Simulation summary

* rhombohedral CaEuTe$_2$ (space group R-3m, No. 166): HSE06 hybrid DFT calculated E$_g$^dir 1.72 eV
* hexagonal CaHfSe$_3$ (space group P6$_3$/mmc, No. 194): r²SCAN+rVV10 atomic volume 26.3 Å3/atom
* rhombohedral BaNiSi$_2$ (space group R-3m, No. 166): r2SCAN meta-GGA imaginary part of the dielectric constant due to interband transitions at 3 eV 9.6, imaginary part of the dielectric constant due to interband transitions at 5 eV 9.1
* YTi2Ru3 (space group P4/mmm): r2SCAN meta-GGA mean Y Bader volume 13.9 Å^3, mean Ti Bader volume 9.4 Å^3, mean Ru Bader volume 21.2 Å^3
* rhombohedral PdPt$_2$Cu$_6$ (space group R-3m, No. 166): r2SCAN meta-GGA reflectivity (450 nm) 62 %, reflectivity (550 nm) 60 %, reflectivity (633 nm) 61 %, reflectivity (650 nm) 62 %
* Ca4Rh3H12 (space group Im-3m): r2SCAN meta-GGA colour parameter L* 73, CIE a* 22, colour coordinate b* 88, chroma C* 90
* tetragonal NaLi$_2$TaO$_4$ (space group I-42m, No. 121): HSE06 hybrid DFT calculated energy band gap 6.52 eV
* tetragonal Ni$_{15}$GeSi$_4$ (space group P4/mmm, No. 123): r2SCAN meta-GGA unscreened plasma frequency 1.87 eV, rms electron group velocity at E$_F$ 1.73 ×10⁵ m/s, ρλ 28.3 ×10⁻¹⁶ Ω m², minimum unscreened plasma frequency 1.68 eV, ħω_p (max) 1.96 eV, ρ$_{0λ}$ along the best axis 25.1 ×10⁻¹⁶ Ω m²